When Fe₂CoPd (space group P4/mmm) is calculated with PET-OMat-S (machine-learned potential), the lowest optical phonon at the zone centre (negative if imaginary) is 111.1 cm⁻¹.

When YPtCd (space group I4mm) is calculated with PET-OMat-S (machine-learned potential), the lowest optical phonon at the zone centre (negative if imaginary) is 80.56 cm⁻¹.